{"compound": "RbBO2", "space_group": "R-3c", "system": "Si_B defect", "method": "the study of a defect in HSE06 (on r²SCAN's structures)", "dopant donor level below the CBM (HSE06) [eV]": 2.96, "HSE06 defect acceptor level above the VBM [eV]": 4.21, "deepest defect level from the nearest band edge (HSE06) [eV]": 2.76}